Simulation summary

Calculations on ordered Sr0.5Ca0.5CuGe (P-3m1, #164) with DFT (r2SCAN) yield an average Bader volume per Sr atom of 19.8 Å³, an average Bader volume per Ca atom of 14.2 Å³, an average Bader volume per Cu atom of 20.2 Å³ and an average Bader volume per Ge atom of 28.6 Å³.

With r2SCAN+U, we obtain for BaMnF4 (I41/amd, #141) an average Bader volume per Ba atom of 24.3 Å³, an average Bader volume per Mn atom of 15.0 Å³ and an average Bader volume per F atom of 18.9 Å³.

Calculations on Sc5PdAu4 (P4/mmm, #123) with DFT (r2SCAN) yield an average Bader volume per Sc atom of 11.0 Å³, an average Bader volume per Pd atom of 25.5 Å³ and an average Bader volume per Au atom of 27.6 Å³.

Calculations on Pd3Ge (Pm-3m, #221) with DFT (r2SCAN) yield an average Bader volume per Pd atom of 15.2 Å³ and an average Bader volume per Ge atom of 13.5 Å³.